1. Sr₂NH (space group R-3m), (10-10) facet, 5.4 Å film: r²SCAN specific surface energy 1.0 J m-2
2. Nb₂NiAl₃ (space group P6₃/mmc), (10-10) facet, 8.9 Å film: SOGGA electronic DOS in a window of about ±0.2 eV centered on the Fermi energy 0.661 states/eV per atom
3. LaVNiP₂ (space group I-4m2): r²SCAN electronic DOS in a window of about ±0.4 eV centered on the Fermi energy 0.421 states/eV per atom, spin polarisation of the electronic states near the Fermi level 29.66 %, largest single-site spin moment (m_max) 1.585 μB
4. Y₂Sc₂AlN₅ (space group C2/m): TASK electron band mass 0.30 m₀
5. Au₅Ag₄Ge (space group P4/mmm), (1 0 1) facet, 5.7 Å film: r²SCAN+SOC (remark: doubtful: it includes the strain energy of another functional's geometry) specific surface energy 0.8 J m-2
6. IrGeSe (space group P21): r²SCAN (remark: doubtful) reciprocal of the direction-averaged inverse hole effective mass 0.600 m₀
7. CsErS₂ (space group R-3m): PBEsol formation enthalpy -1.8 eV per atom
8. Au₄Ag₅In (space group C2/m), (1 0 0) facet, 21.7 Å film: HSE12 (remark: doubtful: the k-mesh, or the interpolation on it, may be too coarse) work function Φ 4.3 eV